Computed values

an hcp Ti(0001) interlayer of 7 atomic planes between fcc Cu(111) leads (written from the bottom layer up, lattice-matched with 4:3:4 surface cells, strains up to 0.4%, close-packed rows misoriented by 30° at the lower interface and 30° at the upper, upper lead a twin of the lower) was studied in RPBE (remark: the same calculation in r2SCAN missed its lab check; an idealized interface), where its work of adhesion between the Ti and the upper Cu equals 2.74 J/m^2. An In atom (bonded to 6 O; 2.70 Å from the defect) at an O vacancy (charge +2; the missing O was bonded to 3 In and 1 Zn; nearest metals In at 2.1 Å, Zn at 2.1 Å, In at 2.3 Å, In at 2.7 Å and In at 3.3 Å) in amorphous indium gallium zinc oxide with an atomic ratio of In:Ga:Zn = 2:1:2 was studied in DFT (r2SCAN) (remark: such values missed their lab check, which had only other elements; a learned potential made the glass), where its C_Q(¹¹⁵In) equals -256 MHz and its EFG asymmetry parameter η equals 0.86. Within harmonic transition-state theory on r2SCAN+rVV10//rev-vdW-DF2, the decomposition of surface-bound CHCHCHCHCHCO to surface-bound CCHCHCHCHCO and hydrogen adatom on Rh(111) (remark: the same calculation in rev-vdW-DF2 missed its lab check on barriers; the slab's lower magnetic state isn't used) is found to have a decadic logarithm of the forward rate coefficient in s⁻¹ at 200 °C of 10.8, a decadic logarithm of the forward rate coefficient in s⁻¹ at 300 °C of 11.2, a decadic logarithm of the forward rate coefficient in s⁻¹ at 400 °C of 11.5 and a log10 of the site-normalized backward rate constant in s⁻¹ at unit coverages, 300 °C of 7.8. Within hybrid DFT (HSE06), the Mg_{Al} defect in 2H-aluminum nitride (charge 0, spin 1/2, about C3v symmetry, nucleus: Al with 4 N at 1.89 to 1.90 Å, 2.87 Å from the atom with the most spin) (remark: rough, as it's sensitive to the k-mesh; the isotropic part lacks core polarization) is found to have a smallest-magnitude principal value of the ²⁷Al hyperfine tensor of 7.61 MHz, a ²⁷Al principal hyperfine constant Aii (middle in magnitude) of 7.61 MHz and an aluminum-27 A-tensor principal value with the largest magnitude of 8.90 MHz. Within DD-PBE0 on r2SCAN geometries, an extra Ru atom in hydrogenated amorphous silicon, with 10% H (mean over cells' lowest sites) (remark: not checked against measurements; a learned potential made the glass; an electronic state is unsure; charge or spin leaves the guest in some cells) is found to have a (+2/+1) charge transition level above the VBM of 0.00 eV and a (+1/0) charge transition level above the VBM of 0.17 eV. Within r2SCAN on HSE06 geometries, the Si_{Al}-V_{O} complex in alpha-alumina (charge 0, spin 1/2, about C1 symmetry, nucleus: Si with 3 O at 1.78 to 1.93 Å, part of the defect and with the most spin) (remark: this charge is never the stable one) is found to have a Voronoi atomic spin population ρ of 0.259 electrons. SnBr4 on hydroxylated α-cristobalite SiO2(101) with 4.9 Q3 silanols per nm² (associative (non-dissociative) adsorption at 0.61 nm⁻²) was studied in r2SCAN+rVV10, where its net Bader charge of the adsorbate equals 0.02 e and its vacuum energy level shift on adsorption equals 0.34 eV. the gas-phase dissociative ionization e⁻ + AlMe(NiPr2) → AlMe⁺ + NiPr2 + 2 e⁻ was studied in r2SCAN-D4//ωB97X-D3(BJ) (remark: not checked against measurements), where its thermochemical reaction threshold ΔE(0 K) equals 9.97 eV. The reaction Si-H + HCl → Si-Cl + H2 of one molecule with one Si-H bond in a-SiCN:H with 39 at.% H (modeled as Si36N22C28H54) (at one 1.5 Å bond picked for a low product, with the attacked Si bonded to 1 H, 1 N and 2 C, and the leaving H to 1 Si, at the transition state) was studied in r2SCAN+rVV10 (remark: the glass is a bond-switching model), where its imaginary frequency ν‡ with the rest of the glass network frozen equals 525 cm^-1, its distance of the departing hydrogen atom from the attacked silicon atom equals 1.84 Å, its Si–Cl_mol distance at the attacked Si equals 3.06 Å, its d(Cl_molecule–H_transferred) equals 1.86 Å and its separation between the leaving and transferred hydrogen atoms equals 0.83 Å. Within DFT (r2SCAN), S interstitial at the asymmetric Σ75 (3 -4 0)/(2 -11 10) grain boundary in fcc Cu (misorientation 52.2°) (site at rank 21 of 62 in descending stability according to a machine-learned interatomic potential, solute atoms per area 1.04 nm⁻²) (remark: the solute changed the boundary's structure) is found to have a nearest-neighbor S-Cu distance (shortest) of 2.44 Å, a net Bader charge of the S solute atom of -0.76 e and an atomic volume of the S solute (Voronoi) of 12.7 Å³. Within DFT (r2SCAN), an O atom (bonded to 3 In and 1 Ga; to 2 In and 1 Ga without the defect; 2.74 Å from the defect) at an O vacancy holding one H (charge -1; as H on metal; the missing O was bonded to 2 In and 1 Ga; nearest metals In at 1.4 Å, In at 1.9 Å, Ga at 2.2 Å, In at 3.4 Å and In at 3.4 Å) in amorphous In-Ga oxide (In:Ga = 2:1) (remark: not checked against measurements; a learned potential made the glass; metals trap two of the electrons, and in HSE06 such forms are almost never as stable as charge +1; without the cell's charged background, about 0.2 eV higher per unit of positive charge; with the core hole its sign may differ) is found to have an O 1s binding energy shift in the initial-state approximation, relative to the O mean in the pristine film of -0.76 eV and an O 1s BE shift (initial state only, same atom, defective minus pristine) of -0.62 eV. the Al vacancy on Al/Au-terminated fluorite AuAl2(110) (ideal cut) was studied in r2SCAN + transition-state theory with r2SCAN vibrations (remark: this method missed its lab check on pure metals' adatoms; this ideal face wouldn't be stable in equilibrium), where its log10[Dd (cm²/s)] across [-110] at T = 300 °C equals -6.0, its common logarithm of the surface mass-transport product δD (cm³/s) across [-110] in stoichiometric material at 100 °C equals -25.3, its common logarithm of the surface mass-transport product δD (cm³/s) across [-110] in stoichiometric material at 300 °C equals -20.1 and its common logarithm of the surface mass-transport product δD (cm³/s) across [-110] in stoichiometric material at 400 °C equals -18.7.